With HISS, we obtain for an S vacancy near the interface of amorphous HfO2 on monolayer MoS2 (1.5 Å into the monolayer MoS2 from interface 2, at a site bonded to 3 Mo) (remark: one site in one model; a broken-symmetry spin state; the same calculation in HSE06 missed its lab check) a defect level (0/-1) above the valence band edge of monolayer MoS$_{2}$ of 1.21 eV and a defect level (-1/-2) above the valence band edge of monolayer MoS$_{2}$ of 1.91 eV.